crystal & system & theory & calculated band gap [eV] & expt. \\
\hline
CsCl-type rubidium chloride & +1.2% biaxial strain in the (110) plane & GW (G0W0@PBEsol) & 7.59 & unstrained RbCl (NaCl type, Fm-3m): band gap = 8.2 eV \\